Task: estimate the r²SCAN result for Mg$_{3}$AgIn$_{4}$ [No. 12].
Answer: interband ε2 (3 eV) 5.4 and interband ε2 (5 eV) 1.3

Task: estimate the r²SCAN result for Li$_{9}$Al$_{4}$ [No. 12].
Answer: mean interband ε2 from 800 to 2500 nm 19